First-principles data

1. clean a-InGaZnO4 slab, surface Zn atom (bonded to 3 O, and to O of the adsorbate; 1.6 Å below the adsorbate-free surface's top heavy atom) beside adsorbed atomic O, coverage 0.86 × 10¹⁴ cm⁻²: r2SCAN ΔSCF on r2SCAN+rVV10 geometries (remark: its lab check passed, but had no case like this; one small patch, and a learned potential made the glass; a bond of the surface opens) Zn 2p3/2 relative binding energy (substrate line set to zero) 0.76 eV, Zn 2p3/2 initial-state shift vs. the substrate line 0.57 eV, final-state (screening) contribution to the Zn 2p3/2 binding energy shift from the substrate line 0.19 eV